DFT results

- (11-20)-oriented ZrNbW2N4 surface (P-6m2, hexagonal), 4.4 Å film: HSE calculated bandgap 0.00 eV
- Mo4S5Se2Te (Pm), sheet, 3 layers: HSE06+D3 calculated bandgap 1.06 eV
- (010)-oriented Ca5As4P4 surface (C2/m, monoclinic), 18.1 Å film: r2SCAN-L calculated bandgap 1.32 eV
- (100)-oriented B5N4P surface (I-4, tetragonal), 6.0 Å film: r²SCAN calculated bandgap 1.47 eV
- Y3PtPd2In3 (P-62m): HSE12s calculated bandgap 0.00 eV
- (110)-oriented Mg3Sc4Hf surface (P4/mmm, tetragonal), 6.8 Å film: GGA-PBEsol calculated bandgap 0.00 eV
- ordered Mg0.2Cd0.8Te (R3m, rhombohedral): HISS calculated bandgap 2.06 eV
- (100)-oriented RbNa2SbO4 surface (I-42m, tetragonal), 14.9 Å film: HSE calculated bandgap 4.09 eV